DFT results

With RPBE, we obtain for the (010) face of monoclinic Ge3SSeTe (space group #8) (6.0 Å thick layer) (remark: doubtful: it includes the strain energy of another functional's geometry) a surface energy of 0.17 J/m2.
With GGA-PBE, we obtain for the (010) face of orthorhombic Zr4CN (space group #65) (3.8 Å thick layer) (remark: doubtful: it includes the strain energy of another functional's geometry) a surface energy of 1.89 J/m2.